Simulation summary

Task: estimate the r²SCAN+rVV10 result for (cyclopentadienyl)tris(dimethylamido)hafnium adsorbed on a full inhibitor layer of 1,2,4-triazole (bound by triazole + NH2* → C2H2N3* + NH3; 3.4 per nm²), less one molecule per cell, on NH2/NH-terminated amorphous Si3N4 (4.3 NH2/nm², 4.3 NH/nm²) (lateral cell area: 1.16 nm²) (remark: one patch of a glass that a learned potential made; the slab has a lower form).
Answer: d_min(C_molecule–H_surface) 2.21 Å, vertical distance of the precursor's Hf above the undisturbed layer's highest heavy atom 1.3 Å and net molecular charge in the adsorbed state (Bader partitioning) 0.03 e

Q: What does r²SCAN+rVV10 give for C6H6 adsorbed on amorphous HfO2 with 6.7 OH/nm² (lateral cell area: 1.19 nm²) (remark: one patch of a glass that a learned potential made)?
A: The d_min(C_molecule–H_surface) is 2.27 Å and the net molecular charge in the adsorbed state (Bader partitioning) is 0.02 e.